Relaxed structures from a DFT study of these cases:
- the reaction Al(THF)* + THF(g) → Al(THF)2* at a top Al atom (originally bonded to 3 F and 3 O) on fluorinated α-Al2O3(0001), with 10.2 F per nm²
- the reaction Al(THF)2* + 3 F* → Al vacancy + AlF3(THF)2(g) at a top Al atom (originally bonded to 3 F and 3 O) on fluorinated α-Al2O3(0001), with 10.2 F per nm²
- the reaction Al* + 3 F* → Al vacancy + AlF3(g) at a top Al atom (originally bonded to 3 F and 3 O) on fluorinated α-Al2O3(0001), with 10.2 F per nm²
- the reaction Al* + 3 F* + 2 THF(g) → Al vacancy + AlF3(THF)2(g) at a top Al atom (originally bonded to 3 F and 3 O) on fluorinated α-Al2O3(0001), with 10.2 F per nm²
- a top Al atom (originally bonded to 3 F and 3 O) carrying 1 THF on fluorinated α-Al2O3(0001), with 10.2 F per nm²
- a top Al atom (originally bonded to 3 F and 3 O) carrying 2 THF on fluorinated α-Al2O3(0001), with 10.2 F per nm²

They can include metastable forms and reference structures, such as a clean host or a free molecule. Learned potentials proposed many of the starting structures, and made any amorphous part.

A slab (Al56C8F28H16O72), relaxed in r2SCAN+rVV10 with the first 42 atoms held:
180
Lattice="12.5758 0 0 -6.2879 10.891 0 0 0 30" pbc="T T F"
F 8.126 1.446 6.001
F 3.639 3.002 6.001
F -0.848 4.56 6
F 7.23 6.113 6.001
F 2.74 7.672 6
F -1.755 9.225 6
F 6.331 10.783 6
Al 0.031 0.167 7.603
Al 8.114 1.724 7.604
Al 3.624 3.28 7.603
Al -0.867 4.836 7.604
Al 7.217 6.391 7.604
Al 2.726 7.947 7.604
Al -1.766 9.503 7.603
F 8.436 0.029 8.319
F 3.944 1.584 8.319
F -0.547 3.14 8.318
F 7.538 4.697 8.318
F 3.046 6.253 8.318
F -1.445 7.808 8.318
F 6.639 9.364 8.318
O 11.106 0.622 8.385
O 1.325 1.072 8.357
O 6.614 2.178 8.385
O 9.409 2.628 8.357
O 2.123 3.734 8.385
O 4.918 4.184 8.357
O -2.368 5.29 8.385
O 0.427 5.74 8.357
O 5.716 6.846 8.385
O -4.065 7.295 8.357
O 1.225 8.402 8.385
O 4.02 8.852 8.357
O -3.267 9.957 8.384
O -0.472 10.407 8.357
Al 5.508 1.033 9.221
Al 1.017 2.589 9.221
Al 9.102 4.145 9.221
Al 4.61 5.701 9.221
Al 0.118 7.257 9.221
Al -4.372 8.813 9.221
Al 3.712 10.369 9.221
Al 2.661 0.474 9.544
Al 10.747 2.026 9.544
Al 6.256 3.58 9.546
Al 1.763 5.134 9.542
Al -2.728 6.689 9.543
Al 5.363 8.253 9.539
Al 0.87 9.812 9.538
O 4.293 0.11 10.467
O 6.809 0.526 10.486
O 9.613 0.902 10.461
O -0.206 1.678 10.46
O 2.324 2.089 10.478
O 5.121 2.456 10.473
O 7.875 3.23 10.464
O 10.406 3.642 10.488
O 0.622 4.017 10.48
O 3.387 4.782 10.463
O 5.917 5.201 10.488
O 8.714 5.572 10.479
O -1.097 6.325 10.482
O 1.423 6.744 10.491
O 4.227 7.125 10.465
O 6.993 7.882 10.471
O -3.063 8.298 10.486
O -0.271 8.679 10.468
O 2.496 9.441 10.456
O 5.022 9.86 10.482
O -4.76 10.235 10.469
Al 0.008 0.026 11.31
Al 8.097 1.572 11.304
Al 3.605 3.118 11.294
Al -0.897 4.659 11.316
Al 7.202 6.229 11.307
Al 2.717 7.794 11.278
Al -1.783 9.351 11.27
Al 5.378 1.048 11.846
Al 0.864 2.601 11.825
Al 8.957 4.146 11.831
Al 4.495 5.7 11.808
Al -0.01 7.23 11.809
Al -4.499 8.813 11.807
Al 3.603 10.381 11.811
O 8.355 0.132 12.591
O 11.187 0.496 12.621
O 1.094 0.966 12.62
O 9.182 2.514 12.625
O 2.168 3.624 12.644
O 4.694 4.06 12.621
O -2.317 5.185 12.646
O 2.987 6.372 12.645
O 5.771 6.751 12.641
O 1.274 8.27 12.605
O 3.797 8.709 12.642
O 6.571 9.46 12.633
O -3.187 9.837 12.613
O 3.854 1.67 12.655
O 6.68 2.048 12.658
O -0.631 3.238 12.713
O 7.45 4.812 12.678
O 0.218 5.578 12.685
O 8.305 7.166 12.681
O -1.505 7.906 12.663
O -0.679 10.267 12.677
Al 1.873 5.242 13.54
Al 0.976 9.891 13.48
Al 2.642 0.545 13.587
Al 6.29 3.649 13.648
Al -2.649 6.788 13.594
Al 5.425 8.368 13.565
Al 10.725 2.051 13.697
Al -1.868 9.338 13.844
Al 8.056 1.585 13.91
Al 3.557 3.114 13.878
Al -1.014 4.646 13.909
Al 7.081 6.237 13.901
Al 2.592 7.79 13.878
Al 6.216 10.874 13.922
F 6.936 0.372 14.66
O 2.464 2.002 14.744
F 5.073 2.742 14.731
O 1.485 6.637 14.732
O 2.233 9.303 14.711
O 5.053 9.739 14.735
F -2.221 10.823 14.708
O 9.541 1.077 14.759
O -0.436 1.503 14.806
O 7.647 3.086 14.789
O 10.463 3.568 14.788
O 3.157 4.641 14.754
O 5.974 5.138 14.766
F 8.648 5.689 14.849
O -1.303 6.188 14.778
F 4.133 7.239 14.835
O 6.78 7.762 14.794
O -2.975 8.236 14.773
F -0.354 8.825 14.828
O -4.791 10.487 14.767
F 0.531 4.023 15.061
Al -4.532 8.849 15.284
Al 0.927 2.315 15.404
Al 3.511 10.344 15.364
Al 8.945 3.966 15.52
Al 4.451 5.547 15.486
Al -0.012 7.128 15.47
H 5.847 1.251 16.475
H 3.714 2.293 16.81
H -1.744 9.565 16.839
F -4.52 9.286 17.04
F 3.391 10.274 17.029
F 1.191 1.682 17.062
F 4.391 5.726 17.125
F -0.05 7.397 17.098
F 8.941 4.17 17.157
O 3.426 0.331 17.392
C 5.547 1.327 17.517
C 4.076 1.643 17.601
H 11.03 1.357 17.744
C -1.898 10.142 17.746
Al 1.618 0.049 17.778
H 0.245 10.303 17.936
H 6.15 2.098 17.997
H 4.914 8.919 17.993
O 6.057 10.649 17.973
C -0.649 10.861 18.214
H -2.361 9.522 18.511
C 11.561 0.88 18.566
H 3.771 2.006 18.586
C 5.65 9.385 18.643
H 6.536 8.764 18.734
H -0.294 1.562 19.015
H 9.678 0.046 19.173
H 5.623 0.09 19.3
F 1.87 0.09 19.428
C 10.654 0.25 19.605
C 5.08 9.837 19.965
H 4.402 9.09 20.377
H 10.539 0.909 20.465
H 5.888 10.019 20.676

A slab (Al56C8F28H16O72), relaxed in r2SCAN+rVV10 with the first 42 atoms held:
180
Lattice="12.5758 0 0 -6.2879 10.891 0 0 0 30" pbc="T T F"
F 8.126 1.446 6.001
F 3.639 3.002 6.001
F -0.848 4.56 6
F 7.23 6.113 6.001
F 2.74 7.672 6
F -1.755 9.225 6
F 6.331 10.783 6
Al 0.031 0.167 7.603
Al 8.114 1.724 7.604
Al 3.624 3.28 7.603
Al -0.867 4.836 7.604
Al 7.217 6.391 7.604
Al 2.726 7.947 7.604
Al -1.766 9.503 7.603
F 8.436 0.029 8.319
F 3.944 1.584 8.319
F -0.547 3.14 8.318
F 7.538 4.697 8.318
F 3.046 6.253 8.318
F -1.445 7.808 8.318
F 6.639 9.364 8.318
O 11.106 0.622 8.385
O 1.325 1.072 8.357
O 6.614 2.178 8.385
O 9.409 2.628 8.357
O 2.123 3.734 8.385
O 4.918 4.184 8.357
O -2.368 5.29 8.385
O 0.427 5.74 8.357
O 5.716 6.846 8.385
O -4.065 7.295 8.357
O 1.225 8.402 8.385
O 4.02 8.852 8.357
O -3.267 9.957 8.384
O -0.472 10.407 8.357
Al 5.508 1.033 9.221
Al 1.017 2.589 9.221
Al 9.102 4.145 9.221
Al 4.61 5.701 9.221
Al 0.118 7.257 9.221
Al -4.372 8.813 9.221
Al 3.712 10.369 9.221
Al 2.668 0.476 9.543
Al 10.751 2.029 9.54
Al 6.252 3.584 9.545
Al 1.765 5.132 9.548
Al -2.729 6.694 9.536
Al 5.358 8.248 9.541
Al 0.869 9.807 9.535
O 4.301 0.104 10.465
O 6.818 0.52 10.49
O 9.623 0.908 10.479
O -0.202 1.667 10.476
O 2.323 2.079 10.491
O 5.129 2.453 10.472
O 7.878 3.229 10.458
O 10.411 3.641 10.484
O 0.621 4.007 10.482
O 3.387 4.778 10.462
O 5.915 5.201 10.475
O 8.712 5.574 10.472
O -1.109 6.335 10.463
O 1.422 6.745 10.475
O 4.221 7.125 10.463
O 6.984 7.897 10.465
O -3.065 8.304 10.481
O -0.27 8.682 10.464
O 2.5 9.446 10.459
O 5.022 9.872 10.499
O -4.754 10.243 10.479
Al 0.03 0.021 11.31
Al 8.088 1.577 11.3
Al 3.611 3.122 11.318
Al -0.897 4.682 11.302
Al 7.183 6.234 11.301
Al 2.71 7.779 11.28
Al -1.78 9.344 11.274
Al 5.401 1.046 11.839
Al 0.89 2.604 11.846
Al 8.937 4.183 11.811
Al 4.473 5.691 11.826
Al -0.013 7.232 11.804
Al -4.5 8.802 11.815
Al 3.607 10.36 11.805
O 8.395 0.152 12.625
O 3.885 1.67 12.629
O 9.166 2.541 12.61
O 2.197 3.599 12.646
O 4.704 4.055 12.624
O 7.431 4.806 12.646
O 0.198 5.59 12.619
O 5.766 6.747 12.624
O 8.3 7.158 12.633
O 1.276 8.279 12.582
O 3.811 8.707 12.637
O -3.189 9.841 12.607
O 11.203 0.525 12.664
O 1.079 0.963 12.689
O 6.706 2.038 12.662
O -0.645 3.196 12.708
O -2.305 5.138 12.659
O 2.959 6.35 12.655
O -1.512 7.902 12.654
O 6.576 9.485 12.658
O -0.672 10.269 12.686
Al 2.724 0.551 13.498
Al 10.674 2.101 13.461
Al 0.974 9.889 13.473
Al 1.817 5.185 13.635
Al -2.668 6.764 13.601
Al 5.435 8.347 13.577
Al 6.294 3.655 13.652
Al 8.071 1.594 13.937
Al 3.556 3.107 13.931
Al -0.941 4.662 13.912
Al 7.095 6.236 13.886
Al 2.593 7.762 13.857
Al -1.874 9.305 13.863
Al 6.212 10.871 13.949
F 7.007 0.378 14.691
O 2.537 1.908 14.736
F 5.11 2.73 14.718
F 0.596 4.259 14.714
F 8.704 5.678 14.677
O 1.483 6.674 14.734
O 6.786 7.771 14.743
O -2.998 8.217 14.734
O 2.233 9.292 14.668
O 5.045 9.751 14.742
F -2.227 10.788 14.707
O 9.7 1.125 14.771
O 7.697 3.103 14.782
O 3.193 4.644 14.775
O 5.999 5.14 14.763
O -1.311 6.189 14.774
F 4.151 7.247 14.811
F -0.353 8.824 14.835
O -2.018 3.497 14.891
O -4.797 10.479 14.893
O -0.244 1.439 15.273
Al 3.477 10.308 15.337
Al 4.482 5.55 15.504
Al -0.021 7.135 15.463
Al -4.516 8.747 15.454
Al 8.887 3.972 15.693
Al 1.462 1.16 15.814
Al 11.102 2.279 16.292
F 9.489 2.676 16.898
H 1.418 3.339 17.024
H 0.947 5.048 17.01
F 8.54 4.961 16.986
H 5.611 10.119 17.019
F 3.21 10.306 16.976
F 4.377 5.792 17.128
F -0.03 7.279 17.109
F -4.54 8.877 17.107
O -0.629 3.715 17.277
F 1.844 1.304 17.414
C 0.783 4.082 17.484
H -1.564 5.544 17.612
O 11.333 1.097 17.807
C 5.746 10.667 17.945
H 0.502 0.002 18.119
C -1.367 4.64 18.183
H -2.308 4.169 18.434
H 9.481 1.076 18.747
H 4.228 9.457 18.879
C 10.511 1.299 19.017
C 0.886 4.173 18.981
C 5.125 10.01 19.152
H 10.615 2.342 19.306
H 1.776 4.722 19.283
H 0.933 3.167 19.405
C -0.421 4.892 19.36
H -0.257 5.964 19.461
H 5.841 9.334 19.618
C 11.067 0.323 20.025
H -0.834 4.516 20.296
H 11.965 0.727 20.499
H 10.334 0.097 20.799

A slab (Al56C8F28H16O72), relaxed in r2SCAN+rVV10 with the first 42 atoms held:
180
Lattice="12.5758 0 0 -6.2879 10.891 0 0 0 30" pbc="T T F"
F 8.126 1.446 6.001
F 3.639 3.002 6.001
F -0.848 4.56 6
F 7.23 6.113 6.001
F 2.74 7.672 6
F -1.755 9.225 6
F 6.331 10.783 6
Al 0.031 0.167 7.603
Al 8.114 1.724 7.604
Al 3.624 3.28 7.603
Al -0.867 4.836 7.604
Al 7.217 6.391 7.604
Al 2.726 7.947 7.604
Al -1.766 9.503 7.603
F 8.436 0.029 8.319
F 3.944 1.584 8.319
F -0.547 3.14 8.318
F 7.538 4.697 8.318
F 3.046 6.253 8.318
F -1.445 7.808 8.318
F 6.639 9.364 8.318
O 11.106 0.622 8.385
O 1.325 1.072 8.357
O 6.614 2.178 8.385
O 9.409 2.628 8.357
O 2.123 3.734 8.385
O 4.918 4.184 8.357
O -2.368 5.29 8.385
O 0.427 5.74 8.357
O 5.716 6.846 8.385
O -4.065 7.295 8.357
O 1.225 8.402 8.385
O 4.02 8.852 8.357
O -3.267 9.957 8.384
O -0.472 10.407 8.357
Al 5.508 1.033 9.221
Al 1.017 2.589 9.221
Al 9.102 4.145 9.221
Al 4.61 5.701 9.221
Al 0.118 7.257 9.221
Al -4.372 8.813 9.221
Al 3.712 10.369 9.221
Al 2.668 0.476 9.542
Al 10.751 2.029 9.542
Al 6.252 3.583 9.545
Al 1.765 5.132 9.549
Al -2.728 6.694 9.536
Al 5.358 8.248 9.541
Al 0.869 9.807 9.535
O 4.3 0.105 10.462
O 6.819 0.52 10.49
O 9.622 0.908 10.481
O -0.204 1.667 10.477
O 2.322 2.08 10.491
O 5.129 2.453 10.472
O 7.879 3.228 10.459
O 10.411 3.641 10.488
O 0.62 4.007 10.484
O 3.386 4.777 10.463
O 5.915 5.199 10.474
O 8.713 5.573 10.472
O -1.109 6.334 10.464
O 1.422 6.745 10.475
O 4.22 7.125 10.462
O 6.984 7.896 10.464
O -3.065 8.304 10.478
O -0.27 8.681 10.462
O 2.5 9.447 10.461
O 5.021 9.873 10.499
O -4.754 10.243 10.476
Al 0.031 0.02 11.312
Al 8.086 1.576 11.301
Al 3.611 3.123 11.32
Al -0.896 4.684 11.306
Al 7.183 6.234 11.299
Al 2.709 7.778 11.279
Al -1.78 9.345 11.27
Al 5.398 1.047 11.839
Al 0.892 2.604 11.846
Al 8.938 4.184 11.812
Al 4.472 5.69 11.826
Al -0.012 7.232 11.803
Al -4.5 8.802 11.813
Al 3.607 10.359 11.806
O 8.401 0.154 12.637
O 3.881 1.67 12.629
O 9.165 2.538 12.615
O 4.702 4.054 12.624
O 7.431 4.804 12.645
O 0.199 5.592 12.624
O 5.766 6.744 12.62
O 8.301 7.157 12.63
O -1.512 7.903 12.649
O 1.278 8.279 12.58
O 3.812 8.705 12.635
O -3.188 9.841 12.601
O 11.2 0.526 12.67
O 1.076 0.962 12.685
O 6.706 2.035 12.662
O -0.639 3.199 12.715
O 2.195 3.601 12.65
O -2.302 5.137 12.661
O 2.959 6.349 12.656
O 6.573 9.485 12.652
O -0.672 10.273 12.679
Al 2.717 0.549 13.498
Al 10.678 2.106 13.451
Al 0.969 9.887 13.476
Al 1.816 5.186 13.642
Al -2.667 6.767 13.598
Al 5.438 8.344 13.573
Al 6.291 3.652 13.65
Al 8.073 1.594 13.941
Al 3.55 3.103 13.935
Al -0.94 4.663 13.923
Al 7.095 6.232 13.883
Al 2.596 7.762 13.854
Al -1.878 9.309 13.856
Al 6.214 10.869 13.955
F 7.014 0.38 14.697
O 2.526 1.908 14.737
F 5.106 2.727 14.718
F 0.595 4.276 14.739
F 8.706 5.678 14.675
O 1.487 6.68 14.739
O 6.787 7.766 14.735
O -2.993 8.218 14.73
O 2.235 9.292 14.663
O 5.047 9.743 14.742
F -2.225 10.793 14.699
O 9.725 1.13 14.807
O 7.692 3.101 14.779
O 3.193 4.642 14.779
O 5.999 5.137 14.76
O -1.308 6.197 14.773
F 4.153 7.245 14.808
F -0.341 8.841 14.802
O 10.547 3.497 14.889
O -4.787 10.463 14.868
O -0.23 1.41 15.297
Al 3.482 10.291 15.343
Al 4.484 5.549 15.505
Al -0.019 7.156 15.451
Al -4.515 8.74 15.451
Al 8.869 3.981 15.697
Al 1.485 1.124 15.829
Al 11.033 2.214 16.254
H 1.37 3.451 16.771
F 9.446 2.687 16.895
F 8.496 4.974 16.981
F 3.197 10.263 16.979
F 4.379 5.795 17.129
F -0.066 7.41 17.08
F -4.566 8.845 17.102
H 5.59 10.077 17.064
O -0.644 3.599 17.261
H -1.5 5.505 17.267
F 2.02 1.021 17.385
C 0.766 3.54 17.676
H 1.292 5.631 17.707
O 11.276 1.068 17.793
C -1.316 4.713 17.99
C 5.71 10.658 17.973
H 0.465 0.013 18.138
H 0.881 2.67 18.317
H -2.266 4.342 18.36
C 1.025 4.837 18.403
H 9.424 1.057 18.732
H 4.207 9.457 18.938
C 10.45 1.302 18.995
H 1.839 4.727 19.118
C -0.326 5.12 19.055
H 10.539 2.357 19.245
C 5.095 10.029 19.198
H -0.452 6.17 19.312
H 5.817 9.377 19.688
C 11.017 0.363 20.033
H -0.456 4.512 19.954
H 11.907 0.793 20.5
H 10.285 0.15 20.811

A slab (Al56C8F28H16O72), relaxed in r2SCAN+rVV10 with the first 42 atoms held:
180
Lattice="12.5758 0 0 -6.2879 10.891 0 0 0 30" pbc="T T F"
F 8.126 1.446 6.001
F 3.639 3.002 6.001
F -0.848 4.56 6
F 7.23 6.113 6.001
F 2.74 7.672 6
F -1.755 9.225 6
F 6.331 10.783 6
Al 0.031 0.167 7.603
Al 8.114 1.724 7.604
Al 3.624 3.28 7.603
Al -0.867 4.836 7.604
Al 7.217 6.391 7.604
Al 2.726 7.947 7.604
Al -1.766 9.503 7.603
F 8.436 0.029 8.319
F 3.944 1.584 8.319
F -0.547 3.14 8.318
F 7.538 4.697 8.318
F 3.046 6.253 8.318
F -1.445 7.808 8.318
F 6.639 9.364 8.318
O 11.106 0.622 8.385
O 1.325 1.072 8.357
O 6.614 2.178 8.385
O 9.409 2.628 8.357
O 2.123 3.734 8.385
O 4.918 4.184 8.357
O -2.368 5.29 8.385
O 0.427 5.74 8.357
O 5.716 6.846 8.385
O -4.065 7.295 8.357
O 1.225 8.402 8.385
O 4.02 8.852 8.357
O -3.267 9.957 8.384
O -0.472 10.407 8.357
Al 5.508 1.033 9.221
Al 1.017 2.589 9.221
Al 9.102 4.145 9.221
Al 4.61 5.701 9.221
Al 0.118 7.257 9.221
Al -4.372 8.813 9.221
Al 3.712 10.369 9.221
Al 2.669 0.476 9.542
Al 10.751 2.029 9.54
Al 6.252 3.583 9.544
Al 1.765 5.132 9.548
Al -2.729 6.694 9.536
Al 5.359 8.248 9.541
Al 0.869 9.807 9.535
O 4.3 0.105 10.465
O 6.818 0.521 10.49
O 9.623 0.908 10.478
O -0.202 1.667 10.475
O 2.323 2.079 10.491
O 5.129 2.453 10.472
O 7.878 3.229 10.457
O 10.411 3.642 10.484
O 0.621 4.007 10.483
O 3.387 4.778 10.463
O 5.915 5.2 10.475
O 8.712 5.574 10.473
O -1.109 6.335 10.464
O 1.422 6.745 10.475
O 4.221 7.125 10.463
O 6.984 7.896 10.465
O -3.065 8.304 10.481
O -0.27 8.682 10.464
O 2.5 9.445 10.459
O 5.022 9.871 10.498
O -4.753 10.243 10.478
Al 0.03 0.021 11.309
Al 8.088 1.577 11.299
Al 3.611 3.122 11.319
Al -0.896 4.683 11.302
Al 7.184 6.234 11.301
Al 2.71 7.779 11.279
Al -1.78 9.345 11.274
Al 5.401 1.047 11.839
Al 0.889 2.604 11.846
Al 8.938 4.183 11.812
Al 4.474 5.691 11.826
Al -0.013 7.232 11.803
Al -4.499 8.801 11.814
Al 3.606 10.36 11.804
O 8.394 0.152 12.622
O 3.885 1.67 12.631
O 9.167 2.542 12.61
O 2.197 3.599 12.648
O 4.703 4.055 12.625
O 7.432 4.806 12.647
O 0.199 5.591 12.619
O 5.767 6.746 12.624
O 8.301 7.158 12.634
O 1.277 8.279 12.582
O 3.811 8.707 12.636
O -3.189 9.842 12.608
O 11.203 0.524 12.661
O 1.079 0.963 12.69
O 6.705 2.039 12.662
O -0.646 3.196 12.71
O -2.305 5.138 12.661
O 2.96 6.35 12.654
O -1.512 7.902 12.654
O 6.577 9.484 12.656
O -0.673 10.27 12.685
Al 2.723 0.551 13.501
Al 10.674 2.098 13.463
Al 0.974 9.89 13.472
Al 1.818 5.186 13.634
Al -2.668 6.765 13.603
Al 5.436 8.346 13.575
Al 6.294 3.655 13.652
Al 8.071 1.593 13.936
Al 3.555 3.106 13.934
Al -0.94 4.664 13.912
Al 7.097 6.235 13.886
Al 2.593 7.764 13.856
Al -1.875 9.306 13.862
Al 6.212 10.869 13.945
F 7.005 0.378 14.689
O 2.537 1.908 14.742
F 5.11 2.73 14.72
F 0.597 4.258 14.712
F 8.705 5.678 14.681
O 1.485 6.675 14.734
O 6.787 7.77 14.743
O -2.998 8.218 14.735
O 2.234 9.294 14.667
O 5.049 9.75 14.739
F -2.227 10.789 14.707
O 9.695 1.123 14.762
O 7.697 3.102 14.783
O 3.194 4.645 14.777
O 6 5.139 14.763
O -1.309 6.191 14.776
F 4.153 7.249 14.807
F -0.352 8.827 14.833
O -2.013 3.499 14.899
O -4.798 10.479 14.891
O -0.25 1.439 15.27
Al 3.482 10.31 15.331
Al 4.484 5.554 15.502
Al -0.02 7.14 15.462
Al -4.517 8.749 15.454
Al 8.89 3.968 15.695
Al 1.456 1.159 15.816
Al 11.12 2.295 16.301
F 9.498 2.667 16.9
H 1.446 3.361 17.032
F 8.548 4.952 16.993
H 0.951 5.062 16.955
H 5.663 10.175 17.042
F 3.242 10.303 16.971
F 4.379 5.808 17.125
F -0.024 7.293 17.106
F -4.541 8.884 17.105
O -0.604 3.719 17.293
F 1.803 1.305 17.422
C 0.807 4.114 17.469
H -1.538 5.555 17.594
O 11.369 1.125 17.825
C 5.73 10.686 17.996
C -1.341 4.66 18.181
H -5.812 10.877 18.254
H -2.283 4.195 18.442
H 4.451 9.111 18.771
H 10.078 2.224 19.015
C 0.934 4.267 18.96
C 10.835 1.459 19.145
C 4.984 9.988 19.129
H 1.802 4.873 19.214
H 3.008 10.871 19.281
H 1.047 3.284 19.422
C -0.399 4.932 19.353
H -0.278 6.008 19.471
C 10.295 0.151 19.676
H -0.906 1.842 19.741
H 5.7 9.674 19.888
H -0.791 4.524 20.284
H 10.252 0.16 20.765
